With DFT-r2SCAN, we obtain for tetragonal SrFeRhSi₂ [I4̄m2, No. 119] an elastic constant C11 of 192 GPa, an elastic constant C12 of 54.7 GPa, an elastic constant C13 of 45.0 GPa, an elastic constant C33 of 87.0 GPa, an elastic constant C44 of 75.7 GPa and an elastic constant C66 of 67.3 GPa.
Calculations on CuAu2PS4 [P1] with DFT-r2SCAN yield an elastic constant C11 of 51.6 GPa, an elastic constant C12 of 16.2 GPa, an elastic constant C13 of 27.0 GPa, an elastic constant C22 of 64.4 GPa, an elastic constant C23 of 22.2 GPa and an elastic constant C33 of 45.3 GPa.